Relaxed structures from a DFT study of Th substituting for Ir at the Σ5 (310)[001] symmetric tilt grain boundary in fcc Ir; one Th atom per 0.23 nm² of boundary, pulled along its normal at 0 K with the lateral lattice held, 44-site bicrystal 3.9 Å across at its narrowest with boundaries 14 Å apart

They can include metastable forms, forms that only their symmetry keeps from distorting, and reference structures, such as a clean host or a free molecule. Many lattices were held, and may come from another functional. Learned potentials proposed many of the starting structures, and made any amorphous part.

A periodic cell (42 Ir and 2 Th atoms), relaxed in RPBE with the lattice held, which leaves a tensile stress of 18.3 GPa along z:
44
Lattice="3.888 0 0 0 6.1475 0 0 0 32.8849" pbc="T T T"
Ir 2.917 3.265 1.478
Ir 0.973 1.43 2.054
Ir 2.917 5.741 2.717
Ir 0.973 3.891 3.254
Ir 2.917 2.017 3.956
Ir 0.973 0.186 4.559
Ir 2.917 4.503 5.199
Ir 0.973 2.662 5.852
Ir 2.917 0.812 6.475
Ir 0.973 5.131 7.122
Ir 2.917 3.303 7.74
Ir 0.973 1.459 8.375
Ir 2.917 5.754 9.016
Ir 0.973 3.912 9.656
Ir 2.917 2.083 10.315
Ir 0.973 0.234 10.938
Ir 2.917 4.511 11.662
Ir 0.973 2.666 12.112
Ir 2.917 0.776 12.729
Ir 0.973 5.195 13.568
Ir 0.974 4.938 16.09
Th 2.918 0.872 16.318
Ir 0.976 2.879 17.922
Ir 2.92 4.714 18.498
Ir 0.976 0.403 19.161
Ir 2.92 2.253 19.698
Ir 0.976 4.127 20.4
Ir 2.92 5.958 21.002
Ir 0.976 1.641 21.642
Ir 2.92 3.483 22.296
Ir 0.976 5.332 22.918
Ir 2.92 1.013 23.566
Ir 0.976 2.841 24.184
Ir 2.92 4.685 24.819
Ir 0.976 0.39 25.459
Ir 2.92 2.232 26.099
Ir 0.976 4.061 26.759
Ir 2.92 5.91 27.382
Ir 0.976 1.633 28.106
Ir 2.92 3.478 28.555
Ir 0.976 5.368 29.172
Ir 2.92 0.951 30.01
Ir 2.918 1.207 32.532
Th 0.974 5.274 32.758

A periodic cell (44 Ir atoms), relaxed in r2SCAN with the lattice held, which leaves a tensile stress of 0.0 GPa along z:
44
Lattice="3.8527 0 0 0 6.0916 0 0 0 27.615" pbc="T T T"
Ir 2.885 2.534 0.598
Ir 0.959 0.596 1.098
Ir 2.885 4.877 1.819
Ir 0.959 3.025 2.329
Ir 2.885 1.227 2.925
Ir 0.959 5.46 3.554
Ir 2.885 3.646 4.202
Ir 0.959 1.829 4.773
Ir 2.885 6.086 5.377
Ir 0.959 4.268 5.996
Ir 2.885 2.422 6.623
Ir 0.959 0.624 7.197
Ir 2.885 4.869 7.824
Ir 0.959 3.051 8.444
Ir 2.885 1.217 9.047
Ir 0.959 5.491 9.618
Ir 2.885 3.677 10.266
Ir 0.959 1.818 10.895
Ir 2.885 0.021 11.491
Ir 0.959 4.26 12
Ir 2.885 2.45 12.722
Ir 0.959 0.51 13.222
Ir 0.958 3.559 14.406
Ir 2.885 5.497 14.906
Ir 0.958 1.215 15.627
Ir 2.885 3.068 16.136
Ir 0.959 4.866 16.733
Ir 2.885 0.633 17.361
Ir 0.959 2.447 18.009
Ir 2.885 4.264 18.58
Ir 0.959 0.006 19.184
Ir 2.885 1.825 19.804
Ir 0.959 3.671 20.43
Ir 2.885 5.469 21.005
Ir 0.959 1.224 21.632
Ir 2.885 3.042 22.251
Ir 0.959 4.876 22.855
Ir 2.885 0.602 23.426
Ir 0.959 2.416 24.074
Ir 2.885 4.275 24.703
Ir 0.959 6.072 25.299
Ir 2.885 1.833 25.808
Ir 0.959 3.643 26.53
Ir 2.885 5.582 27.03

A periodic cell (44 Ir atoms), relaxed in r2SCAN with the lattice held, which leaves a tensile stress of 15.1 GPa along z:
44
Lattice="3.8527 0 0 0 6.0916 0 0 0 28.4434" pbc="T T T"
Ir 2.883 2.515 0.611
Ir 0.956 0.58 1.202
Ir 2.883 4.861 1.886
Ir 0.957 3.001 2.424
Ir 2.883 1.215 3.031
Ir 0.957 5.447 3.674
Ir 2.883 3.639 4.338
Ir 0.957 1.822 4.932
Ir 2.884 6.08 5.545
Ir 0.957 4.26 6.18
Ir 2.884 2.424 6.825
Ir 0.957 0.62 7.411
Ir 2.883 4.875 8.056
Ir 0.957 3.055 8.691
Ir 2.883 1.222 9.304
Ir 0.957 5.497 9.899
Ir 2.883 3.688 10.562
Ir 0.957 1.829 11.205
Ir 2.883 0.043 11.812
Ir 0.957 4.274 12.351
Ir 2.883 2.464 13.034
Ir 0.956 0.528 13.625
Ir 0.959 3.572 14.833
Ir 2.885 5.507 15.423
Ir 0.959 1.226 16.108
Ir 2.884 3.086 16.646
Ir 0.958 4.873 17.253
Ir 2.885 0.64 17.896
Ir 0.958 2.448 18.559
Ir 2.885 4.266 19.154
Ir 0.959 0.007 19.766
Ir 2.885 1.827 20.402
Ir 0.959 3.663 21.046
Ir 2.885 5.467 21.633
Ir 0.958 1.212 22.278
Ir 2.885 3.032 22.913
Ir 0.958 4.865 23.526
Ir 2.885 0.591 24.121
Ir 0.958 2.399 24.784
Ir 2.885 4.258 25.426
Ir 0.958 6.044 26.034
Ir 2.885 1.813 26.573
Ir 0.959 3.623 27.256
Ir 2.885 5.559 27.846

A periodic cell (44 Ir atoms), relaxed in r2SCAN with the lattice held, which leaves a tensile stress of 26.9 GPa along z:
44
Lattice="3.8527 0 0 0 6.0916 0 0 0 29.2719" pbc="T T T"
Ir 2.891 2.509 0.625
Ir 0.964 0.587 1.303
Ir 2.891 4.858 1.95
Ir 0.964 2.995 2.517
Ir 2.89 1.21 3.139
Ir 0.963 5.447 3.79
Ir 2.89 3.64 4.47
Ir 0.963 1.822 5.091
Ir 2.89 6.078 5.708
Ir 0.963 4.256 6.361
Ir 2.889 2.427 7.023
Ir 0.962 0.617 7.62
Ir 2.888 4.879 8.283
Ir 0.962 3.057 8.934
Ir 2.887 1.222 9.553
Ir 0.961 5.496 10.173
Ir 2.887 3.69 10.854
Ir 0.961 1.834 11.505
Ir 2.887 0.049 12.127
Ir 0.96 4.279 12.693
Ir 2.886 2.459 13.341
Ir 0.96 0.537 14.019
Ir 0.96 3.589 15.262
Ir 2.886 5.511 15.94
Ir 0.96 1.239 16.587
Ir 2.886 3.102 17.154
Ir 0.96 4.887 17.776
Ir 2.886 0.651 18.427
Ir 0.96 2.457 19.107
Ir 2.886 4.275 19.728
Ir 0.96 0.019 20.345
Ir 2.886 1.841 20.998
Ir 0.961 3.671 21.66
Ir 2.887 5.481 22.257
Ir 0.961 1.218 22.92
Ir 2.888 3.04 23.572
Ir 0.962 4.875 24.19
Ir 2.889 0.602 24.81
Ir 0.963 2.408 25.491
Ir 2.889 4.264 26.142
Ir 0.963 6.049 26.763
Ir 2.889 1.82 27.329
Ir 0.963 3.64 27.977
Ir 2.89 5.562 28.655

A periodic cell (44 Ir atoms), relaxed in r2SCAN with the lattice held, which leaves a tensile stress of 35.2 GPa along z:
44
Lattice="3.8527 0 0 0 6.0916 0 0 0 30.1003" pbc="T T T"
Ir 2.887 2.493 0.659
Ir 0.961 0.599 1.422
Ir 2.888 4.856 2.027
Ir 0.962 2.995 2.619
Ir 2.888 1.202 3.266
Ir 0.962 5.445 3.913
Ir 2.888 3.637 4.611
Ir 0.962 1.818 5.262
Ir 2.889 6.07 5.877
Ir 0.963 4.244 6.548
Ir 2.889 2.422 7.227
Ir 0.963 0.605 7.83
Ir 2.889 4.875 8.51
Ir 0.963 3.05 9.18
Ir 2.89 1.21 9.797
Ir 0.964 5.482 10.445
Ir 2.89 3.675 11.145
Ir 0.964 1.827 11.795
Ir 2.89 0.034 12.437
Ir 0.964 4.265 13.031
Ir 2.889 2.429 13.634
Ir 0.963 0.53 14.403
Ir 0.967 3.606 15.709
Ir 2.893 5.5 16.472
Ir 0.966 1.244 17.077
Ir 2.892 3.105 17.67
Ir 0.966 4.898 18.317
Ir 2.892 0.654 18.963
Ir 0.966 2.462 19.661
Ir 2.892 4.281 20.312
Ir 0.965 0.029 20.927
Ir 2.891 1.854 21.598
Ir 0.965 3.677 22.278
Ir 2.891 5.493 22.88
Ir 0.965 1.224 23.56
Ir 2.891 3.049 24.23
Ir 0.964 4.889 24.847
Ir 2.891 0.617 25.496
Ir 0.964 2.424 26.195
Ir 2.891 4.273 26.845
Ir 0.964 6.066 27.486
Ir 2.89 1.834 28.081
Ir 0.965 3.671 28.683
Ir 2.891 5.57 29.453

A periodic cell (44 Ir atoms), relaxed in PBEsol with the lattice held, which leaves a tensile stress of 0.4 GPa along z:
44
Lattice="3.8338 0 0 0 6.0618 0 0 0 27.4799" pbc="T T T"
Ir 2.876 2.517 0.587
Ir 0.959 0.587 1.072
Ir 2.877 4.85 1.805
Ir 0.959 3.01 2.306
Ir 2.876 1.218 2.902
Ir 0.96 5.435 3.527
Ir 2.876 3.626 4.172
Ir 0.96 1.818 4.739
Ir 2.877 6.056 5.342
Ir 0.96 4.246 5.959
Ir 2.877 2.41 6.581
Ir 0.96 0.618 7.156
Ir 2.877 4.845 7.778
Ir 0.96 3.034 8.395
Ir 2.877 1.211 8.998
Ir 0.96 5.465 9.565
Ir 2.877 3.655 10.21
Ir 0.96 1.811 10.835
Ir 2.877 0.018 11.431
Ir 0.96 4.24 11.932
Ir 2.877 2.442 12.664
Ir 0.96 0.511 13.15
Ir 0.959 3.539 14.327
Ir 2.876 5.469 14.811
Ir 0.959 1.206 15.545
Ir 2.876 3.045 16.046
Ir 0.959 4.838 16.641
Ir 2.876 0.621 17.267
Ir 0.959 2.431 17.912
Ir 2.876 4.238 18.479
Ir 0.959 0 19.082
Ir 2.876 1.811 19.699
Ir 0.959 3.646 20.321
Ir 2.876 5.438 20.895
Ir 0.959 1.212 21.517
Ir 2.876 3.023 22.134
Ir 0.959 4.846 22.738
Ir 2.876 0.592 23.305
Ir 0.959 2.402 23.95
Ir 2.876 4.246 24.575
Ir 0.959 6.039 25.171
Ir 2.876 1.816 25.672
Ir 0.959 3.615 26.404
Ir 2.876 5.546 26.89

A periodic cell (44 Ir atoms), relaxed in PBEsol with the lattice held, which leaves a tensile stress of 15.9 GPa along z:
44
Lattice="3.8338 0 0 0 6.0618 0 0 0 28.3043" pbc="T T T"
Ir 2.868 2.499 0.598
Ir 0.952 0.57 1.174
Ir 2.868 4.835 1.87
Ir 0.951 2.988 2.4
Ir 2.868 1.207 3.006
Ir 0.951 5.422 3.645
Ir 2.868 3.619 4.305
Ir 0.951 1.811 4.895
Ir 2.868 6.051 5.508
Ir 0.951 4.239 6.142
Ir 2.868 2.412 6.78
Ir 0.952 0.615 7.368
Ir 2.868 4.85 8.006
Ir 0.951 3.038 8.64
Ir 2.868 1.216 9.253
Ir 0.951 5.47 9.843
Ir 2.868 3.667 10.504
Ir 0.951 1.82 11.143
Ir 2.868 0.039 11.749
Ir 0.951 4.255 12.277
Ir 2.869 2.457 12.976
Ir 0.951 0.528 13.55
Ir 0.95 3.561 14.751
Ir 2.867 5.49 15.325
Ir 0.95 1.226 16.023
Ir 2.867 3.073 16.552
Ir 0.95 4.854 17.158
Ir 2.867 0.638 17.797
Ir 0.951 2.442 18.458
Ir 2.867 4.25 19.047
Ir 0.95 0.01 19.661
Ir 2.867 1.822 20.294
Ir 0.95 3.648 20.932
Ir 2.868 5.446 21.52
Ir 0.95 1.211 22.159
Ir 2.867 3.022 22.792
Ir 0.95 4.844 23.406
Ir 2.867 0.591 23.995
Ir 0.95 2.394 24.655
Ir 2.867 4.241 25.295
Ir 0.951 6.022 25.901
Ir 2.867 1.807 26.429
Ir 0.95 3.605 27.128
Ir 2.868 5.534 27.702

A periodic cell (44 Ir atoms), relaxed in PBEsol with the lattice held, which leaves a tensile stress of 27.9 GPa along z:
44
Lattice="3.8338 0 0 0 6.0618 0 0 0 29.1287" pbc="T T T"
Ir 2.866 2.491 0.616
Ir 0.949 0.574 1.278
Ir 2.866 4.829 1.941
Ir 0.949 2.98 2.497
Ir 2.866 1.202 3.117
Ir 0.949 5.42 3.765
Ir 2.866 3.619 4.443
Ir 0.949 1.811 5.056
Ir 2.866 6.049 5.676
Ir 0.949 4.235 6.327
Ir 2.866 2.416 6.981
Ir 0.949 0.613 7.582
Ir 2.866 4.855 8.236
Ir 0.949 3.041 8.887
Ir 2.866 1.218 9.506
Ir 0.949 5.471 10.121
Ir 2.866 3.67 10.798
Ir 0.95 1.826 11.445
Ir 2.866 0.048 12.066
Ir 0.95 4.26 12.622
Ir 2.866 2.454 13.285
Ir 0.95 0.537 13.947
Ir 0.95 3.561 15.18
Ir 2.867 5.479 15.842
Ir 0.95 1.223 16.506
Ir 2.867 3.072 17.061
Ir 0.95 4.851 17.681
Ir 2.867 0.633 18.329
Ir 0.95 2.434 19.007
Ir 2.867 4.242 19.62
Ir 0.95 0.004 20.241
Ir 2.867 1.818 20.891
Ir 0.95 3.637 21.545
Ir 2.867 5.44 22.146
Ir 0.95 1.198 22.8
Ir 2.867 3.012 23.451
Ir 0.95 4.835 24.07
Ir 2.867 0.582 24.685
Ir 0.95 2.383 25.363
Ir 2.867 4.227 26.01
Ir 0.95 6.005 26.631
Ir 2.867 1.793 27.187
Ir 0.95 3.599 27.849
Ir 2.867 5.516 28.511

A periodic cell (44 Ir atoms), relaxed in PBEsol with the lattice held, which leaves a tensile stress of 36.6 GPa along z:
44
Lattice="3.8338 0 0 0 6.0618 0 0 0 29.9531" pbc="T T T"
Ir 2.859 2.477 0.641
Ir 0.942 0.583 1.391
Ir 2.86 4.824 2.014
Ir 0.943 2.976 2.595
Ir 2.86 1.192 3.237
Ir 0.943 5.415 3.883
Ir 2.86 3.614 4.578
Ir 0.943 1.804 5.22
Ir 2.86 6.038 5.84
Ir 0.943 4.222 6.509
Ir 2.86 2.408 7.178
Ir 0.943 0.6 7.788
Ir 2.86 4.848 8.458
Ir 0.943 3.032 9.126
Ir 2.86 1.205 9.747
Ir 0.943 5.457 10.388
Ir 2.86 3.655 11.083
Ir 0.943 1.817 11.729
Ir 2.86 0.033 12.371
Ir 0.944 4.247 12.952
Ir 2.859 2.426 13.575
Ir 0.943 0.53 14.326
Ir 0.954 3.57 15.618
Ir 2.872 5.464 16.367
Ir 0.954 1.223 16.99
Ir 2.871 3.071 17.571
Ir 0.954 4.855 18.214
Ir 2.871 0.632 18.859
Ir 0.954 2.433 19.554
Ir 2.871 4.242 20.196
Ir 0.954 0.008 20.816
Ir 2.871 1.824 21.485
Ir 0.954 3.638 22.155
Ir 2.871 5.446 22.765
Ir 0.954 1.198 23.434
Ir 2.871 3.014 24.102
Ir 0.954 4.842 24.723
Ir 2.871 0.589 25.364
Ir 0.955 2.391 26.059
Ir 2.871 4.228 26.705
Ir 0.954 6.013 27.347
Ir 2.871 1.798 27.928
Ir 0.956 3.619 28.551
Ir 2.872 5.515 29.302

A periodic cell (44 Ir atoms), relaxed in PBEsol with the lattice held, which leaves a tensile stress of 38.2 GPa along z:
44
Lattice="3.8338 0 0 0 6.0618 0 0 0 30.1592" pbc="T T T"
Ir 2.862 2.468 0.66
Ir 0.944 0.581 1.431
Ir 2.862 4.818 2.043
Ir 0.945 2.971 2.629
Ir 2.861 1.184 3.279
Ir 0.944 5.409 3.922
Ir 2.861 3.607 4.62
Ir 0.944 1.797 5.271
Ir 2.861 6.03 5.89
Ir 0.944 4.213 6.563
Ir 2.861 2.4 7.235
Ir 0.944 0.59 7.847
Ir 2.861 4.84 8.52
Ir 0.944 3.023 9.192
Ir 2.861 1.194 9.812
Ir 0.944 5.446 10.461
Ir 2.861 3.643 11.16
Ir 0.944 1.808 11.804
Ir 2.861 0.02 12.452
Ir 0.944 4.236 13.039
Ir 2.86 2.41 13.65
Ir 0.943 0.52 14.425
Ir 0.949 3.575 15.741
Ir 2.866 5.459 16.51
Ir 0.949 1.222 17.123
Ir 2.866 3.069 17.709
Ir 0.949 4.856 18.359
Ir 2.865 0.631 19.002
Ir 0.949 2.432 19.7
Ir 2.865 4.242 20.351
Ir 0.949 0.009 20.97
Ir 2.866 1.826 21.643
Ir 0.949 3.638 22.315
Ir 2.866 5.447 22.927
Ir 0.948 1.197 23.6
Ir 2.866 3.014 24.272
Ir 0.949 4.843 24.893
Ir 2.866 0.591 25.541
Ir 0.949 2.392 26.24
Ir 2.865 4.228 26.885
Ir 0.949 6.015 27.532
Ir 2.865 1.8 28.119
Ir 0.949 3.625 28.731
Ir 2.866 5.513 29.503

A periodic cell (44 Ir atoms), relaxed in RPBE with the lattice held, which leaves a tensile stress of 0.1 GPa along z:
44
Lattice="3.888 0 0 0 6.1475 0 0 0 27.8685" pbc="T T T"
Ir 2.913 2.553 0.602
Ir 0.969 0.596 1.101
Ir 2.913 4.919 1.835
Ir 0.969 3.05 2.347
Ir 2.913 1.235 2.948
Ir 0.969 5.508 3.584
Ir 2.913 3.676 4.238
Ir 0.969 1.842 4.813
Ir 2.913 6.14 5.423
Ir 0.969 4.304 6.049
Ir 2.913 2.442 6.681
Ir 0.969 0.626 7.261
Ir 2.913 4.911 7.893
Ir 0.969 3.075 8.519
Ir 2.913 1.225 9.128
Ir 0.969 5.539 9.704
Ir 2.913 3.707 10.358
Ir 0.969 1.832 10.993
Ir 2.913 0.017 11.595
Ir 0.969 4.296 12.108
Ir 2.913 2.471 12.839
Ir 0.969 0.514 13.34
Ir 0.969 3.583 14.537
Ir 2.914 5.54 15.036
Ir 0.97 1.217 15.77
Ir 2.913 3.086 16.281
Ir 0.97 4.901 16.883
Ir 2.914 0.627 17.518
Ir 0.97 2.46 18.173
Ir 2.914 4.293 18.748
Ir 0.97 6.144 19.358
Ir 2.914 1.831 19.984
Ir 0.97 3.694 20.615
Ir 2.914 5.51 21.196
Ir 0.97 1.225 21.828
Ir 2.914 3.06 22.454
Ir 0.97 4.911 23.063
Ir 2.914 0.596 23.639
Ir 0.97 2.429 24.293
Ir 2.914 4.303 24.927
Ir 0.97 6.118 25.53
Ir 2.914 1.84 26.042
Ir 0.97 3.664 26.773
Ir 2.913 5.622 27.274

A periodic cell (44 Ir atoms), relaxed in RPBE with the lattice held, which leaves a tensile stress of 13.4 GPa along z:
44
Lattice="3.888 0 0 0 6.1475 0 0 0 28.7046" pbc="T T T"
Ir 2.911 2.537 0.614
Ir 0.966 0.582 1.207
Ir 2.911 4.905 1.901
Ir 0.967 3.029 2.442
Ir 2.911 1.225 3.054
Ir 0.967 5.497 3.704
Ir 2.911 3.67 4.374
Ir 0.966 1.837 4.973
Ir 2.91 6.135 5.592
Ir 0.967 4.298 6.234
Ir 2.91 2.444 6.883
Ir 0.966 0.623 7.476
Ir 2.911 4.917 8.125
Ir 0.966 3.08 8.767
Ir 2.911 1.23 9.386
Ir 0.966 5.544 9.986
Ir 2.911 3.718 10.656
Ir 0.967 1.842 11.304
Ir 2.911 0.038 11.917
Ir 0.967 4.31 12.459
Ir 2.91 2.485 13.152
Ir 0.967 0.53 13.744
Ir 0.968 3.6 14.967
Ir 2.912 5.555 15.559
Ir 0.968 1.232 16.253
Ir 2.912 3.108 16.795
Ir 0.968 4.912 17.407
Ir 2.912 0.64 18.056
Ir 0.968 2.466 18.726
Ir 2.912 4.3 19.325
Ir 0.968 0.002 19.944
Ir 2.912 1.839 20.586
Ir 0.968 3.693 21.235
Ir 2.912 5.514 21.829
Ir 0.968 1.22 22.477
Ir 2.912 3.057 23.119
Ir 0.968 4.906 23.738
Ir 2.912 0.593 24.338
Ir 0.968 2.419 25.008
Ir 2.912 4.294 25.656
Ir 0.968 6.099 26.269
Ir 2.912 1.827 26.811
Ir 0.968 3.652 27.504
Ir 2.912 5.606 28.097

A periodic cell (44 Ir atoms), relaxed in RPBE with the lattice held, which leaves a tensile stress of 23.7 GPa along z:
44
Lattice="3.888 0 0 0 6.1475 0 0 0 29.5406" pbc="T T T"
Ir 2.916 2.523 0.63
Ir 0.972 0.583 1.312
Ir 2.915 4.896 1.967
Ir 0.972 3.017 2.538
Ir 2.916 1.215 3.166
Ir 0.971 5.49 3.821
Ir 2.915 3.666 4.509
Ir 0.971 1.832 5.133
Ir 2.915 6.128 5.757
Ir 0.972 4.29 6.417
Ir 2.915 2.444 7.083
Ir 0.971 0.616 7.688
Ir 2.915 4.918 8.353
Ir 0.971 3.079 9.013
Ir 2.915 1.227 9.637
Ir 0.971 5.541 10.262
Ir 2.915 3.717 10.949
Ir 0.971 1.845 11.605
Ir 2.915 0.042 12.233
Ir 0.971 4.311 12.803
Ir 2.915 2.477 13.458
Ir 0.971 0.537 14.141
Ir 0.971 3.609 15.4
Ir 2.915 5.55 16.083
Ir 0.971 1.237 16.738
Ir 2.915 3.115 17.308
Ir 0.971 4.918 17.936
Ir 2.915 0.642 18.592
Ir 0.971 2.467 19.279
Ir 2.915 4.301 19.904
Ir 0.97 0.005 20.528
Ir 2.914 1.844 21.188
Ir 0.97 3.69 21.853
Ir 2.915 5.518 22.458
Ir 0.97 1.216 23.124
Ir 2.914 3.055 23.784
Ir 0.97 4.907 24.408
Ir 2.914 0.593 25.032
Ir 0.97 2.418 25.719
Ir 2.914 4.289 26.375
Ir 0.97 6.093 27.004
Ir 2.914 1.823 27.573
Ir 0.97 3.658 28.228
Ir 2.914 5.599 28.911

A periodic cell (44 Ir atoms), relaxed in RPBE with the lattice held, which leaves a tensile stress of 27.4 GPa along z:
44
Lattice="3.888 0 0 0 6.1475 0 0 0 30.3767" pbc="T T T"
Ir 2.911 2.855 0.72
Ir 0.967 1.033 1.553
Ir 2.911 5.286 2.037
Ir 0.967 3.422 2.741
Ir 2.911 1.591 3.336
Ir 0.967 5.885 3.98
Ir 2.911 4.066 4.683
Ir 0.967 2.225 5.324
Ir 2.911 0.365 5.966
Ir 0.967 4.676 6.622
Ir 2.911 2.839 7.29
Ir 0.967 1.001 7.913
Ir 2.911 5.309 8.571
Ir 0.967 3.47 9.237
Ir 2.911 1.621 9.853
Ir 0.967 5.926 10.543
Ir 2.911 4.1 11.214
Ir 0.967 2.241 11.816
Ir 2.911 0.413 12.516
Ir 0.967 4.681 13.075
Ir 2.911 2.832 13.753
Ir 0.967 1.014 14.385
Ir 0.969 3.287 15.905
Ir 2.914 5.107 16.738
Ir 0.969 0.854 17.223
Ir 2.914 2.717 17.927
Ir 0.97 4.548 18.52
Ir 2.914 0.254 19.165
Ir 0.969 2.073 19.868
Ir 2.914 3.914 20.509
Ir 0.969 5.773 21.15
Ir 2.914 1.462 21.806
Ir 0.969 3.299 22.475
Ir 2.913 5.137 23.098
Ir 0.969 0.828 23.755
Ir 2.913 2.667 24.421
Ir 0.969 4.515 25.038
Ir 2.914 0.211 25.728
Ir 0.969 2.036 26.397
Ir 2.913 3.895 27.001
Ir 0.969 5.723 27.7
Ir 2.914 1.455 28.258
Ir 0.97 3.304 28.938
Ir 2.914 5.121 29.57
